First-principles data

According to transition-state theory on r2SCAN+rVV10, the reaction O-H* + GaMe3 → O-GaMe2* + CH4 (GaMe3 = trimethylgallium) at a full inhibitor layer of butanethiol (bound by BuSH + OH* → C4H9S* + H2O; 3.3 per nm²), less one molecule per cell, on a-HfO₂ with a surface OH coverage of 6.7 per nm² (1.19 nm² periodic slab, gas held at 10 Pa) (remark: not checked against measurements; one patch of a glass that a learned potential made; with estimated vibrations) has a log10(k_des/s⁻¹) of the gaseous product at 250 °C of 12.2 and a log10 of the reactive sticking coefficient at 250 °C of -5.0.
According to transition-state theory on r2SCAN+rVV10, the reaction Mo(CO)6 → Mo(CO)5* + CO* at a full inhibitor layer of hexafluoroacetylacetone (enol) (bound by Hhfac → C5HO2F6* + ½ H2; 2.8 per nm²), less one molecule per cell, on clean TiN(100) surface (1.78 nm² periodic slab, gas held at 10 Pa) (remark: not checked against measurements; its electronic state is in doubt; with estimated vibrations) has an Arrhenius activation energy for reaction from the adsorbed state (250 °C) of 1.58 eV, a lg(A/s⁻¹) for the forward reaction of the adsorbed reactant, T = 250 °C of 13.1, a log k (base 10, k in s⁻¹) for the surface reaction from the adsorbed state at 250 °C of -2.2, a log10 k_r (reverse reaction, k_r in s⁻¹) at 250 °C of 6.6 and a log10 of the site-normalized forward reaction rate in s⁻¹ at 250 °C, treating the reaction as irreversible of -9.2.
According to transition-state theory on rev-vdW-DF2//r2SCAN+rVV10, MoCl5 adsorbed on a full inhibitor layer of butanethiol (bound by BuSH → C4H9S* + ½ H2; 6.1 per nm²) on bare W(110) (1.48 nm² cell) (remark: not checked against measurements; each molecule is taken to wait as the bound ion; the adsorbed precursor is ionized, so this holds only at about one per cell; with estimated vibrations) has an Arrhenius desorption activation energy of the intact molecule at 400 °C of 1.17 eV, a log10 of the molecular desorption rate constant in s⁻¹ at 250 °C of 5.6, a log10 of the molecular desorption rate constant in s⁻¹ at 400 °C of 8.1 and a log10 of the molecular desorption rate constant in s⁻¹ at 550 °C of 9.7.
According to transition-state theory on r2SCAN+rVV10, the reaction HfCp(NMe2)3 → Hf(C5H5)(NMe2)2* + NMe2* (HfCp(NMe2)3 = (cyclopentadienyl)tris(dimethylamido)hafnium) at a full inhibitor layer of isopropanol (bound by iPrOH → C3H7O* + ½ H2; 3.4 per nm²) on clean copper (111) surface (1.48 nm² periodic slab, gas held at 10 Pa) (remark: not checked against measurements; the inhibitors move aside, over an unknown barrier; the product can fall back, so it assumes a further step that takes 1 s; with estimated vibrations) has a log10 of the net rate per site in s⁻¹ at 150 °C, for this reaction in the absence of competing ones of -33.5, a log10 of the net rate per site in s⁻¹ at 250 °C, for this reaction in the absence of competing ones of -30.4 and a log10 of the net rate per site in s⁻¹ at 350 °C, for this reaction in the absence of competing ones of -28.3.
At the transition-state theory on r2SCAN+rVV10 level, tetrakis(ethylmethylamido)hafnium adsorbed on non-crystalline Si₃N₄ with areal densities of 4.3 F and 4.3 NH per square nanometre (1.16 nm² periodic slab, gas held at 10 Pa) (remark: not checked against measurements; crowded by its periodic images; one patch of a glass that a learned potential made; the slab has a lower form) shows a common logarithm of the fraction of sites occupied by the intact molecule at equilibrium at 250 °C, disregarding reactions of -6.5.
At the transition-state theory on rev-vdW-DF2//r2SCAN+rVV10 level, the reaction [C2H5O]* + Ru(PhEt)(Et-chd) → [C2H5O]Ru(PhEt)* + Et-chd (Ru(PhEt)(Et-chd) = (1-ethyl-1,4-cyclohexadiene)(ethylbenzene)ruthenium) at a full inhibitor layer of ethanol (bound by EtOH → C2H5O* + ½ H2; 5.7 per nm²) on clean ruthenium (0001) surface (1.57 nm² periodic slab, gas held at 10 Pa) (remark: not checked against measurements; from a constrained structure, not a true saddle; the products lie above the transition state; with estimated vibrations) shows a log10 of the reactive sticking coefficient at 250 °C of -27.3.
According to HSE06-D3(BJ)//r2SCAN+rVV10, the reaction Ru(acac)2(CO)2 → Ru(acac)2(CO)* + CO (Ru(acac)2(CO)2 = bis(acetylacetonato)dicarbonylruthenium) at a full inhibitor layer of acetic acid (bound by AcOH + OH* → C2H3O2* + H2O; 0.7 per nm²) on SiOCH, modeled as methylated amorphous SiO₂ with 2.8 Si-CH₃ and 1.4 OH per nm² (1.45 nm² periodic slab model) (remark: not checked against measurements; one patch of a glass that a learned potential made; the slab may have a lower form) has an apparent activation energy relative to the separated reactants of 0.93 eV, a ΔE_TS, inhibited minus uninhibited surface, each at its best site of 0.42 eV, a reaction energy with the products still adsorbed, referenced to the separated reactants of 0.66 eV and a reaction energy to the fully separated products, referenced to the separated reactants of 0.98 eV.
According to transition-state theory on rev-vdW-DF2//r2SCAN+rVV10, bis(ethylcyclopentadienyl)ruthenium adsorbed on a full inhibitor layer of pyridine (bound by pyridine → C5H4N* + H*; 2.0 per nm²), less one molecule per cell, on model native oxide of Mo: a-MoO₃, 4.1 OH nm⁻² (1.46 nm² periodic slab, gas held at 10 Pa) (remark: not checked against measurements; one patch of a glass that a learned potential made; with estimated vibrations) has a common logarithm of the fraction of sites occupied by the intact molecule at equilibrium at 250 °C, disregarding reactions of -7.2.